Calculated properties

the (110) Pt5 Sc1 Zn4 surface (P4/mmm) (6.1 Å slab) was studied in DFT (PBEsol) (remark: doubtful), where its DOS within ~0.2 eV of E_F equals 0.387 states/eV per atom.
A neutral zirconium vacancy in Cu6 Hf1 Zr1 (Pmm2) (periodic cell with 32 atoms) was studied in hybrid DFT (HSE06), where its DOS within ~0.4 eV of E_F equals 0.391 states/eV per atom.
Niobium-site molybdenum in Nb3 Rh1 (Pm-3n) (1/24 substitution) was studied in BEEF-vdW (remark: doubtful: it includes the strain energy of another functional's geometry), where its ΔE_sub equals 0.37 eV.
Within DFT (LDA), rubidium-site cesium in As1 H1 Rb2 (Cmcm) (1/16 substitution) is found to have a computed width of the largest electronic gap close to E_F of 0.625 eV and a computed gap between the highest occupied and lowest unoccupied levels of 0.625 eV.
Within PET-OMAD-S (machine-learned potential), C5 Ta3 Zr2 (R-3m) is found to have a G_H of 164.8 GPa, a Hill Young's modulus E_H of 410.3 GPa, an elastic modulus C11 of 475.4 GPa, an elastic modulus C12 of 145.5 GPa, an elastic modulus C13 of 182.0 GPa and an elastic modulus C33 of 439.1 GPa.
Within DFT (r2SCAN), the (001) Ag1 Ba1 Si1 surface (P213) (6.8 Å slab) is found to have an average nearest-neighbour interatomic distance of 2.746 Å, a distance between the top and bottom atomic planes of the slab of 5.800 Å and a min. internuclear distance of 2.403 Å.
Within r²SCAN+SOC, a neutral lanthanum vacancy (next to 1 As, 2 S and 3 Te) in As1 La8 S3 Te4 (R-3m) (relative to the pure elements, supercell of 32 atoms) (remark: doubtful: it includes the strain energy of another functional's geometry) is found to have an energy of formation of 2.62 eV.
Within DFT (r2SCAN), the (110) Heusler TiPd2In surface (9.0 Å slab) is found to have a computed bandgap energy of 0.00 eV.
Tungsten-site calcium in triclinic copper tungstate (P-1) (1/4 substitution) was studied in r²SCAN+D3(BJ) (remark: not the ground state; doubtful: it includes the strain energy of another functional's geometry), where its ΔE_sub equals 5.63 eV.
Ba1 O6 Se1 Sr1 Zn1 (F-43m) was studied in LAK (remark: doubtful), where its hole conductivity effective mass (directional harmonic mean) equals 1.255 m_0.
Within DFT (PBEsol), Ba2In2Bi2P (C2/m) is found to have a computed bandgap energy of 0.00 eV.
Cu1 Rh3 Sc4 (P4/mmm) was studied in PBEsol+DMFT, where its largest persistent d-electron local moment in the paramagnet equals 0.053 μB and its max. d-shell μ_inst equals 1.172 μB.
Within DFT (LDA), a free-standing 2D crystal of 12H-cadmium iodide (P-3m1) (1L) is found to have an energy of cleavage of 0.20 J/m^2.
Within vdW-DF-cx, the (100) Co2 Fe2 Ni1 surface (I4mm) (7.4 Å slab) is found to have an E_vac − E_F of 4.05 eV.
Ag5 Au3 Cu1 Sn2 (Cm) was studied in DFT (r2SCAN), where its E_f equals 0.03 eV/atom.
Within mTASK, the (100) tetragonal silver tantalate surface (8.3 Å slab) is found to have an ionisation energy of 5.69 eV.
N substituting for B in AlB2-type NbB2 (P6/mmm) (1 in 16) was studied in vdW-DF3-opt2, where its DOS within ~0.4 eV of E_F equals 0.381 states/eV per atom.
A (0001)-oriented film of Fe7 Ni2 (approx. thickness: 7 Å, orientation: {111} (parent cubic basis), substitution: Co for outermost Fe) was studied in DFT (LDA), where its magnetic moment equals 1.96 Bohr magnetons per atom.
Within r²SCAN+rVV10, tin-site lithium in Pb3 Se2 Sn1 Te2 (P4mm) (1/4 substitution) is found to have a lattice constant a of 4.406 Å, a cell length c of 12.81 Å, an average bond length at the dopant site (6 nearest neighbors) of 3.149 Å and a volume change per atom of -1.369 %.
Within DFT (r2SCAN), Co1 S2 Te1 (R-3m) is found to have an E_f of -0.28 eV/atom.
Silicon-site beryllium in reidite (zirconium silicate) (I41/a) (1/4 substitution) was studied in DFT (r2SCAN), where its M_tot per cell equals 2 μB and its largest atomic spin magnetic moment equals 0.575 μB.
Within SOGGA, silicon-site indium in Pt3 Si2 Sr1 (P6/mmm) (1/12 substitution) is found to have a DOS within ~0.4 eV of E_F of 0.484 states/eV per atom.
Within DFT (PBEsol), nickel-site manganese in Ag1 Al6 Cu2 Ni1 (P3m1) (1/4 substitution) is found to have a ΔE_sub of 0.53 eV.
Within DFT (r2SCAN), Pd1 Pt4 Yb1 (Cmmm) is found to have a ρ of 16.43 g/cm³, an average nearest-neighbour interatomic distance of 2.721 Å, a lattice constant a of 5.315 Å, a cell parameter along the b axis of 9.168 Å, a cell length c of 4.397 Å and an average distance between Pt and its 6 nearest neighbours of 2.670 Å.